* splitting of surface-bound CuO into adsorbed copper and oxygen atoms on Cu(111): rev-vdW-DF2 (remark: this method missed its lab check; the saddle has no imaginary mode on a rigid slab) forward activation barrier from the adsorbed reactant 0.09 eV
* surface decomposition of Ti(C<sub>2</sub>H<sub>5</sub>)F<sub>3</sub>* to Ti(C<sub>2</sub>H<sub>4</sub>)F<sub>3</sub>* + H* on the Al termination of Al<sub>3</sub>Ti(110): rev-vdW-DF2 (remark: this method missed its lab check; the barrier may be too low, as DFT didn't follow the whole path) forward activation barrier from the adsorbed reactant 0.76 eV
* the reaction AlH2(EtCp)* → AlH2* + (EtCp)* on Al/Co-terminated CoAl(110): rev-vdW-DF2 (remark: this method missed its lab check; the saddle has no imaginary mode on a rigid slab) forward activation barrier from the adsorbed reactant 0.61 eV, transition-state energy relative to the gas-phase reactant -3.33 eV
* Al(CH<sub>3</sub>)<sub>2</sub>BrCl* → Al(CH<sub>3</sub>)BrCl* + CH<sub>3</sub>* on Al/Sc-terminated Al<sub>3</sub>Sc(111): RPBE//rev-vdW-DF2 (remark: only an estimate, as no saddle converged) forward activation barrier from the adsorbed reactant 0.69 eV